According to r²SCAN, CsKPdICl<sub>3</sub> [No. 6] has a highest Γ-point phonon frequency of the simulation cell of 314.4 1/cm and a mixing energy relative to CsKPdCl<sub>4</sub> and CsKPdI<sub>4</sub> in the Pmmm structure of 1.908 meV atom⁻¹. According to evGW@r2SCAN, In<sub>3</sub>GaP<sub>3</sub>As [No. 8] (+1.2% biaxial strain in the (001) plane) has a theoretical energy band gap of 1.08 eV. At the GGA-PBEsol level, Ba<sub>2</sub>SeH<sub>2</sub> [No. 164] (at 2 GPa) shows a theoretical energy band gap of 1.83 eV. According to HSE, LaMoN<sub>3</sub> [No. 26] has a highest Γ-point phonon frequency of the simulation cell of 966.8 1/cm.